r2SCAN predicts that an O atom (neighbours Ga at 1.90 Å (which has 5 O), Zn at 2.01 Å (5 O), In at 2.12 Å (6 O), Zn at 2.44 Å (4 O), In at 2.64 Å (6 O); 2.62 Å from the defect) at interstitial H (charge -1; as H on metal; nearest metals Zn at 1.6 Å, In at 2.1 Å, Zn at 2.8 Å, In at 3.0 Å and Ga at 3.3 Å) in amorphous InGaZnO4 (remark: such values missed their lab check; a learned potential made the glass; usually not the lowest form at this charge; the sign means little, as η is near 1) has a quadrupole coupling C_Q of ¹⁷O of 2.80 MHz and a field-gradient asymmetry η of 0.98.